{"formula": "Cu3Sn", "sg": "I4/mmm", "case": "fixed Cu3Ge cell", "xc": "r²SCAN", "density of states within about 0.2 eV of the Fermi level [states/eV per atom]": 0.192, "mean Fermi velocity [10⁵ m/s]": 11.30, "Drude plasma energy (mean over directions) [eV]": 8.245, "Drude plasma energy (in the basal plane) [eV]": 8.282, "Drude plasma energy (along c) [eV]": 8.172, "resistivity times mean free path, ρλ (mean over directions) [10⁻¹⁶ Ω m²]": 9.006}
{"formula": "Ta2Se", "sg": "P4/nmm", "xc": "HISS", "density of states within about 0.2 eV of the Fermi level [states/eV per atom]": 0.509}